formula & space group & system & functional & remark & shortest distance between two atoms [Å] \\
\hline
KH & Fm-3m & (001) surface, 5.6 Å film & DFT-PBEsol & doubtful & 2.762 \\
monoclinic TiGeSi & C2/c, monoclinic & - & DFT-PBEsol & - & 2.553 \\
monoclinic TiNb2HfC4 & C2/m, monoclinic & - & DFT-PBEsol & - & 2.183 \\
monoclinic Ga2BaAs2 & P21/c, monoclinic & - & DFT-PBE & - & 2.543 \\
monoclinic Sn4CuAu3 & C2/m, monoclinic & - & DFT-PBEsol & - & 2.594 \\
trigonal GaSrSiH & P3m1, trigonal & (11-20) facet, 4.2 Å film & DFT-r2SCAN & doubtful & 1.646 \\
monoclinic TaLuO4 & P2/c, monoclinic & - & DFT-PBE & - & 1.902 \\
monoclinic MoP4 & C2/c, monoclinic & - & DFT-PBE & - & 2.213 \\
monoclinic CuAgF4 & P21/c, monoclinic & - & DFT (LDA) & - & 1.837 \\
Ca3MnO4 & C2/m & - & DFT-PBEsol & - & 2.275 \\
monoclinic HfSe2 & P21/c, monoclinic & - & DFT-PBEsol & - & 2.605 \\
monoclinic MgSiO3 & C2/m, monoclinic & - & DFT-PBE & - & 1.604 \\
monoclinic Cr3Se4 & C2/m, monoclinic & - & DFT-PBE & - & 2.504 \\
monoclinic CoMo2S4 & C2/m, monoclinic & - & DFT-PBEsol & - & 2.267 \\
monoclinic Sb2SSeTe & P21/m, monoclinic & - & DFT-PBEsol & - & 2.589 \\
monoclinic Na5Cl3I2 & C2/m, monoclinic & - & DFT-PBE & - & 2.791 \\
BiSbSe3 & Cc & - & DFT-PBEsol & - & 2.643 \\
LuNbO4 & P2/c & - & DFT-PBEsol & - & 1.859 \\
monoclinic GeSiN2O & Cc, monoclinic & - & DFT-PBE & - & 1.637 \\
monoclinic AlInGaN3 & C2/m, monoclinic & - & DFT-PBEsol & - & 2.060 \\
monoclinic ZrNF & P21/c, monoclinic & - & DFT-PBEsol & - & 2.103 \\
NbAs2 & C2/m & - & DFT-PBEsol & - & 2.453 \\
beta-SbO2 & C2/c, monoclinic & - & DFT-PBEsol & - & 1.989 \\
CoCu & C2/m & - & DFT-PBE & - & 2.427 \\
monoclinic Pd3Co4 & C2/m, monoclinic & - & DFT-PBEsol & - & 2.353 \\
monoclinic MoTiGe2Si2 & C2, monoclinic & - & DFT-PBE & - & 2.545 \\
SnGe4STe4 & Cm & - & DFT-PBE & - & 2.479 \\
monoclinic PtCoSi2 & P21, monoclinic & - & DFT-PBEsol & - & 2.306 \\
monoclinic Co3PtPd2O6 & C2/m, monoclinic & - & DFT-PBEsol & - & 1.881 \\
monoclinic GeSnO4 & P21/c, monoclinic & - & DFT-PBE & - & 1.887 \\
monoclinic Si2CGe & Cm, monoclinic & - & DFT-PBE & - & 1.916 \\
monoclinic Al6NbTi & C2/m, monoclinic & - & DFT-PBE & - & 2.705 \\